[r²SCAN] scheelite-type europium(II) tungstate: electron density-of-states effective mass = 1.7 m_0, 300 K effective density of conduction-band states NC = 5.5e+19 per cm³, energy of the next same-spin conduction band above the lowest conduction band = 0.11 eV, ΔE from CBM to opposite-spin CBM = 0.33 eV, hole mass = 40 m_0, valence band DOS mass = 27 m_0
[r²SCAN] Bi2MgO5 (bismuth magnesium oxide) (Pbca): electron density-of-states effective mass = 0.45 m_0, 300 K effective density of conduction-band states NC = 7.5e+18 per cm³, energy distance from the lowest conduction band to the next = 0.27 eV, hole mass = 6.9 m_0, valence band DOS mass = 7.7 m_0, effective DOS Nv (T = 300 K) = 5.4e+20 per cm³
[r²SCAN] LaVS3 (lanthanum vanadium sulfide) (Pnma): electron density-of-states effective mass = 1.2 m_0, 300 K effective density of conduction-band states NC = 3.1e+19 per cm³, energy of the next same-spin conduction band above the lowest conduction band = 0.03 eV, ΔE from CBM to opposite-spin CBM = 0.10 eV, hole mass = 2.5 m_0, valence band DOS mass = 2.7 m_0
[r²SCAN] NaBaEuSi3O9 (P2_12_12_1): electron density-of-states effective mass = 20 m_0, 300 K effective density of conduction-band states NC = 2.3e+21 per cm³, energy of the next same-spin conduction band above the lowest conduction band = 0.00 eV, ΔE from CBM to opposite-spin CBM = 3.78 eV, hole mass = 36 m_0, valence band DOS mass = 11 m_0
[r2SCAN+rVV10] Ba2CeAg2Se5 (barium cerium silver selenide) (C2/m): electron density-of-states effective mass = 20 m_0, 300 K effective density of conduction-band states NC = 2.3e+21 per cm³, energy distance from the lowest conduction band to the next = 0.00 eV, hole mass = 1.0 m_0, valence band DOS mass = 1.3 m_0, effective DOS Nv (T = 300 K) = 3.6e+19 per cm³
[r2SCAN+rVV10] CoSc7I12 (cobalt scandium iodide) (R-3): electron density-of-states effective mass = 7.9 m_0, 300 K effective density of conduction-band states NC = 5.6e+20 per cm³, energy distance from the lowest conduction band to the next = 0.07 eV, hole mass = 5.7 m_0, valence band DOS mass = 10 m_0, effective DOS Nv (T = 300 K) = 8.1e+20 per cm³
[r²SCAN] calcium silicon nitride (CaSiN2) (Cmce): electron density-of-states effective mass = 1.5 m_0, 300 K effective density of conduction-band states NC = 4.5e+19 per cm³, energy distance from the lowest conduction band to the next = 0.87 eV, hole mass = 0.94 m_0, valence band DOS mass = 1.3 m_0, effective DOS Nv (T = 300 K) = 3.8e+19 per cm³
[r2SCAN+rVV10] K2SnI2Cl2 (C2/m): electron density-of-states effective mass = 1.0 m_0, 300 K effective density of conduction-band states NC = 2.6e+19 per cm³, energy distance from the lowest conduction band to the next = 0.73 eV, hole mass = 1.0 m_0, valence band DOS mass = 2.0 m_0, effective DOS Nv (T = 300 K) = 7.2e+19 per cm³
[r2SCAN+rVV10] Fr2LiSbBr6 (Fm-3m): electron density-of-states effective mass = 1.4 m_0, 300 K effective density of conduction-band states NC = 4.2e+19 per cm³, energy distance from the lowest conduction band to the next = 0.91 eV, hole mass = 1.2 m_0, valence band DOS mass = 5.0 m_0, effective DOS Nv (T = 300 K) = 2.8e+20 per cm³
[r²SCAN] fergusonite lanthanum orthoniobate: electron density-of-states effective mass = 3.2 m_0, 300 K effective density of conduction-band states NC = 1.4e+20 per cm³, energy distance from the lowest conduction band to the next = 0.00 eV, hole mass = 2.2 m_0, valence band DOS mass = 4.7 m_0, effective DOS Nv (T = 300 K) = 2.6e+20 per cm³
[r2SCAN+U+rVV10] Li2SrMnBr6 (R3): electron density-of-states effective mass = 12 m_0, 300 K effective density of conduction-band states NC = 1.1e+21 per cm³, energy of the next same-spin conduction band above the lowest conduction band = 0.01 eV, ΔE from CBM to opposite-spin CBM = 0.00 eV, hole mass = 5.9 m_0, valence band DOS mass = 7.8 m_0
[r2SCAN+rVV10] C34H38N4O2 (P-1): electron density-of-states effective mass = 6.6 m_0, 300 K effective density of conduction-band states NC = 4.2e+20 per cm³, energy distance from the lowest conduction band to the next = 1.04 eV, hole mass = 6.1 m_0, valence band DOS mass = 9.1 m_0, effective DOS Nv (T = 300 K) = 6.9e+20 per cm³